DFT results

Calculations on an O atom (bonded to 1 In, 1 Ga and 1 Zn; 2.57 Å from the defect) at interstitial H (charge -1; as a hydroxyl; nearest metals Ga at 2.4 Å, In at 2.5 Å, In at 2.8 Å, In at 3.0 Å and In at 3.6 Å) in In-Ga-Zn oxide (amorphous, 3:2:1 metal atomic ratio) with HSE06 on r2SCAN geometries (remark: such values missed their lab check; a learned potential made the glass; it may ionize in a larger cell; metals trap two of the electrons, and in HSE06 such forms are almost never as stable as charge +1) yield a nuclear quadrupole coupling constant C_Q of ¹⁷O of 5.11 MHz.
Calculations on an O atom (bonded to 4 Zn; 3.30 Å from the defect) at interstitial H (charge -1; as H on metal; nearest metals Zn at 1.6 Å, Zn at 1.6 Å, Zn at 2.8 Å, Zn at 2.9 Å and Zn at 3.2 Å) in amorphous gallium-zinc oxide (1:5 Ga:Zn) with LAK on r2SCAN geometries (remark: such values missed their lab check; a learned potential made the glass; usually not the lowest form at this charge; includes a lasting rearrangement of the glass) yield a nuclear quadrupole coupling constant C_Q of ¹⁷O of 2.32 MHz.
With LAK on r2SCAN geometries, we obtain for an O atom (bonded to 3 Ga; 3.23 Å from the defect) at an O vacancy holding one H (charge -1; as H on metal; the missing O was bonded to 3 Ga; nearest metals Ga at 1.4 Å, Ga at 1.9 Å, Ga at 2.0 Å, Ga at 3.2 Å and Ga at 3.5 Å) in amorphous indium-gallium oxide (1:5 In:Ga) (remark: such values missed their lab check; a learned potential made the glass; metals trap two of the electrons, and in HSE06 such forms are almost never as stable as charge +1) a nuclear quadrupole coupling constant C_Q of ¹⁷O of 4.36 MHz.
Calculations on an O atom (bonded to 2 Ga and 1 Zn at 1.83 to 1.93 Å) in amorphous gallium-zinc oxide (1:1 Ga:Zn) (undefected host, quenched structure no. 5) with LAK on r2SCAN geometries (remark: such values missed their lab check; a learned potential made the glass) yield a nuclear quadrupole coupling constant C_Q of ¹⁷O of 5.17 MHz.
Calculations on an O atom (bonded to 2 In and 1 Zn; 2.77 Å from the defect) at an O vacancy (charge +2; the missing O was bonded to 3 In and 1 Zn; nearest metals In at 2.3 Å, Zn at 2.4 Å, In at 2.7 Å, In at 2.8 Å and In at 3.0 Å) in amorphous indium-zinc oxide (2:1 In:Zn) with r²SCAN (remark: such values missed their lab check; a learned potential made the glass; includes a lasting rearrangement of the glass) yield a nuclear quadrupole coupling constant C_Q of ¹⁷O of 3.38 MHz and an electric-field-gradient (EFG) asymmetry η of 0.55.
Calculations on an O atom (bonded to 1 Ga and 3 Zn; 3.12 Å from the defect) at an O vacancy holding two H (charge +2; as one H on metal and a hydroxyl; the missing O was bonded to 4 Zn; nearest metals Zn at 1.8 Å, Zn at 2.1 Å, Zn at 2.7 Å, Zn at 2.9 Å and Ga at 3.5 Å) in In-Ga-Zn oxide (amorphous, 1:3:6 metal atomic ratio) with HSE06 on r2SCAN geometries (remark: such values missed their lab check; a learned potential made the glass) yield a nuclear quadrupole coupling constant C_Q of ¹⁷O of 3.08 MHz.
Calculations on an O atom (bonded to 4 Zn; 2.78 Å from the defect) at an O vacancy (charge 0; the missing O was bonded to 1 In and 3 Zn; nearest metals Zn at 1.6 Å, Zn at 2.1 Å, Zn at 2.3 Å, In at 2.6 Å and Zn at 3.3 Å) in amorphous indium-zinc oxide (1:5 In:Zn) with r²SCAN (remark: such values missed their lab check; a learned potential made the glass) yield a nuclear quadrupole coupling constant C_Q of ¹⁷O of 2.13 MHz and an electric-field-gradient (EFG) asymmetry η of 0.83.
With r²SCAN, we obtain for an O atom (bonded to 1 In and 2 Ga; 3.92 Å from the defect) at an O vacancy holding one H (charge -1; as H on metal; the missing O was bonded to 2 In and 1 Ga; nearest metals In at 1.9 Å, In at 1.9 Å, Ga at 1.9 Å, In at 3.3 Å and Ga at 3.5 Å) in amorphous indium-gallium oxide (1:2 In:Ga) (remark: such values missed their lab check; a learned potential made the glass; metals trap two of the electrons, and in HSE06 such forms are almost never as stable as charge +1) a nuclear quadrupole coupling constant C_Q of ¹⁷O of 4.92 MHz and an electric-field-gradient (EFG) asymmetry η of 0.59.
With r²SCAN, we obtain for an O atom (bonded to 2 Ga and 1 Zn; 3.94 Å from the defect) at interstitial H (charge +1; as a hydroxyl; nearest metals Ga at 2.4 Å, Zn at 2.5 Å, Ga at 2.6 Å, Ga at 3.0 Å and Ga at 3.1 Å) in amorphous gallium-zinc oxide (2:1 Ga:Zn) (remark: such values missed their lab check; a learned potential made the glass) a nuclear quadrupole coupling constant C_Q of ¹⁷O of 4.90 MHz and an electric-field-gradient (EFG) asymmetry η of 0.69.
Calculations on an O atom (bonded to 2 In and 1 Ga; 3.18 Å from the defect) at an O vacancy with one H 2.0 Å away (charge -1; as H on metal; the missing O was bonded to 1 In and 2 Ga; the metals nearest to the vacant site are In at 1.5 Å, Ga at 2.0 Å, Ga at 2.6 Å, Zn at 3.3 Å and Ga at 3.4 Å) in In-Ga-Zn oxide (amorphous, 2:3:1 metal atomic ratio) with LAK on r2SCAN geometries (remark: such values missed their lab check; a learned potential made the glass; it may ionize in a larger cell; metals trap two of the electrons, and in HSE06 such forms are almost never as stable as charge +1) yield a nuclear quadrupole coupling constant C_Q of ¹⁷O of 4.90 MHz.
With r²SCAN, we obtain for an O atom (bonded to 3 Ga; 2.68 Å from the defect) (the lower in coupling of 2 such) at an O vacancy with one H 2.5 Å away (charge -1; as H on metal; the missing O was bonded to 3 Ga; the metals nearest to the vacant site are Ga at 1.1 Å, Ga at 1.6 Å, Ga at 2.5 Å, Ga at 3.1 Å and Ga at 3.4 Å) in Ga2O3 (amorphous) (remark: such values missed their lab check; a learned potential made the glass; metals trap two of the electrons) a nuclear quadrupole coupling constant C_Q of ¹⁷O of -6.16 MHz and an electric-field-gradient (EFG) asymmetry η of 0.70.
Calculations on an O atom (bonded to 1 Ga and 2 Zn; 3.04 Å from the defect) at an O vacancy (charge 0; the missing O was bonded to 1 Ga and 2 Zn; nearest metals Zn at 1.6 Å, Zn at 1.6 Å, Ga at 1.6 Å, Zn at 3.3 Å and Zn at 3.4 Å) in amorphous gallium-zinc oxide (1:2 Ga:Zn) with HSE06 on r2SCAN geometries (remark: such values missed their lab check; a learned potential made the glass; the sign means little, as η is near 1) yield a nuclear quadrupole coupling constant C_Q of ¹⁷O of 5.33 MHz.
With r²SCAN, we obtain for an O atom (bonded to 1 In, 1 Ga and 2 Zn; 3.90 Å from the defect) at interstitial H (charge +1; as a hydroxyl; nearest metals Zn at 2.6 Å, Ga at 2.8 Å, In at 2.8 Å, In at 2.8 Å and Ga at 2.9 Å) in In-Ga-Zn oxide (amorphous, 2:1:3 metal atomic ratio) (remark: such values missed their lab check; a learned potential made the glass; includes a lasting rearrangement of the glass) a nuclear quadrupole coupling constant C_Q of ¹⁷O of 1.81 MHz and an electric-field-gradient (EFG) asymmetry η of 0.71.
With r²SCAN, we obtain for an O atom (bonded to 3 In and 1 Zn; 3.13 Å from the defect) at an O vacancy holding two H (charge +2; as one H on metal and a hydroxyl; the missing O was bonded to 3 In; nearest metals In at 1.9 Å, In at 2.2 Å, In at 2.7 Å, In at 3.1 Å and In at 3.3 Å) in amorphous indium-zinc oxide (5:1 In:Zn) (remark: such values missed their lab check; a learned potential made the glass) a nuclear quadrupole coupling constant C_Q of ¹⁷O of -2.78 MHz and an electric-field-gradient (EFG) asymmetry η of 0.69.
Calculations on an O atom (neighbours In at 2.04 Å (which has 5 O), In at 2.09 Å (6 O), In at 2.13 Å (5 O); 2.42 Å from the defect) at interstitial H (charge -1; as H on metal; nearest metals In at 1.8 Å, In at 2.0 Å, In at 3.0 Å, In at 3.4 Å and Ga at 3.5 Å) in amorphous In-Ga oxide (In:Ga = 2:1) with LAK on r2SCAN geometries (remark: such values missed their lab check; a learned potential made the glass; usually not the lowest form at this charge; includes a lasting rearrangement of the glass) yield a nuclear quadrupole coupling constant C_Q of ¹⁷O of 6.33 MHz and an electric-field-gradient (EFG) asymmetry η of 0.21.
Calculations on an O atom (bonded to 1 In, 1 Ga and 1 Zn; 3.85 Å from the defect) at an O vacancy (charge 0; the missing O was bonded to 2 In, 1 Ga and 1 Zn; nearest metals Zn at 1.7 Å, Ga at 2.0 Å, In at 2.4 Å, In at 2.6 Å and Ga at 3.2 Å) in In-Ga-Zn oxide (amorphous, 4:1:1 metal atomic ratio) with r²SCAN (remark: such values missed their lab check; a learned potential made the glass) yield a nuclear quadrupole coupling constant C_Q of ¹⁷O of 5.06 MHz and an electric-field-gradient (EFG) asymmetry η of 0.40.
With LAK on r2SCAN geometries, we obtain for an O atom (bonded to 2 Ga and 1 Zn at 1.82 to 2.00 Å) (the higher in coupling of 2 such) in In-Ga-Zn oxide (amorphous, 1:4:1 metal atomic ratio) (undefected host, quenched structure no. 4) (remark: such values missed their lab check; a learned potential made the glass; the sign means little, as η is near 1) a nuclear quadrupole coupling constant C_Q of ¹⁷O of -4.81 MHz.
With r²SCAN, we obtain for an O atom (bonded to 1 In and 2 Ga; 2.85 Å from the defect) at an O vacancy holding one H (charge +1; as H on metal; the missing O was bonded to 3 Ga; nearest metals Ga at 1.8 Å, Ga at 1.8 Å, Ga at 3.3 Å, Ga at 3.4 Å and Ga at 3.4 Å) in In-Ga-Zn oxide (amorphous, 1:3:2 metal atomic ratio) (remark: such values missed their lab check; a learned potential made the glass) a nuclear quadrupole coupling constant C_Q of ¹⁷O of 4.79 MHz and an electric-field-gradient (EFG) asymmetry η of 0.39.
With r2SCAN with semicore states, we obtain for an O atom (bonded to 3 In and 1 Zn at 1.99 to 2.17 Å) in amorphous In-Ga-Zn oxide (In:Ga:Zn = 2:1:2) (defect-free, quenched sample 5) (remark: such values missed their lab check; a learned potential made the glass) a nuclear quadrupole coupling constant C_Q of ¹⁷O of -1.98 MHz.
Calculations on an O atom (bonded to 2 Ga and 1 Zn; 2.94 Å from the defect) at interstitial H (charge -1; as H on metal; nearest metals Ga at 1.5 Å, Zn at 2.0 Å, Ga at 3.0 Å, Ga at 3.3 Å and Ga at 3.3 Å) in amorphous gallium-zinc oxide (5:1 Ga:Zn) with HSE06 on r2SCAN geometries (remark: such values missed their lab check; a learned potential made the glass; usually not the lowest form at this charge; includes a lasting rearrangement of the glass) yield a nuclear quadrupole coupling constant C_Q of ¹⁷O of 5.59 MHz.
Calculations on an O atom (bonded to 4 In; 3.76 Å from the defect) at interstitial H (charge +1; as a hydroxyl; nearest metals In at 2.4 Å, In at 2.7 Å, In at 2.7 Å, In at 2.8 Å and In at 2.8 Å) in In2O3 (amorphous) with LAK on r2SCAN geometries (remark: such values missed their lab check; a learned potential made the glass) yield a nuclear quadrupole coupling constant C_Q of ¹⁷O of 2.03 MHz.
Calculations on an O atom (bonded to 3 In and 1 Zn; 3.01 Å from the defect) at an O vacancy holding one H (charge +1; as H on metal; the missing O was bonded to 3 In and 1 Zn; nearest metals In at 2.1 Å, In at 2.2 Å, Zn at 2.6 Å, In at 2.7 Å and Zn at 2.9 Å) in In-Ga-Zn oxide (amorphous, 3:1:1 metal atomic ratio) with HSE06 on r2SCAN geometries (remark: such values missed their lab check; a learned potential made the glass) yield a nuclear quadrupole coupling constant C_Q of ¹⁷O of 2.89 MHz.
With LAK on r2SCAN geometries, we obtain for an O atom (bonded to 2 In and 2 Ga at 1.88 to 2.35 Å) in InGaZnO4 (amorphous, quench rate = 3 K/ps) (undefected host, quenched structure no. 6) (remark: such values missed their lab check; a learned potential made the glass) a nuclear quadrupole coupling constant C_Q of ¹⁷O of 2.46 MHz.